First-principles data

DFT-r2SCAN predicts that the neutral Co vacancy (next to 10 Co and 2 Cu) in Co8Cu in I4/mmm (supercell of 27 atoms, under copper-rich conditions) has a formation enthalpy of 1.68 eV.

TASK gives the AuPtSn2Sr(100) surface in P4/nmm (7.0 Å thin film) (remark: doubtful: the cell's symmetry or starting geometry may have kept it from a lower structure) an electron work function of 3.48 eV.

r2SCAN+rVV10 gives B substituting for N (next to 2 Hf and 4 Y) in HfN5Y4 in I4/m (on 1 of 15 sublattice sites) a substitutional energy of 4.18 eV.

PET-MAD-S 1.6+D3(BJ) (machine-learned potential) predicts that AsS3Sc in P2_1/m has a polycrystalline shear modulus in the Voigt-Reuss-Hill approximation of 19.11 GPa, an E_Hill of 48.35 GPa, an ω_max(Γ) of the simulation cell of 363.5 cm⁻¹ and a Poisson's ratio from the Hill-averaged bulk and shear moduli of 0.265.

r2SCAN+SOC gives In substituting for Ti in L10 titanium monoaluminide (on 1 of 16 sublattice sites) a near-Fermi-level density of states (DOS, window half-width ≈ 0.4 eV) of 0.759 states/eV per atom.

DFT-r2SCAN predicts that Br substituting for Se (site 5 of 5) in Pt3Se5Te3Zr in P3m1 (on 1 of 15 sublattice sites) (remark: doubtful: it includes the strain energy of another functional's geometry) has a substitutional energy of -0.10 eV.

r2SCAN+rVV10 gives the trinickel silicide(311) surface in Pm-3m (6.3 Å thin film) an electron work function of 4.83 eV.

vdW-DF2 predicts that the CoHfSi(010) surface in Pnma (5.7 Å thin film) has a near-Fermi-level density of states (DOS, window half-width ≈ 0.2 eV) of 0.761 states/eV per atom.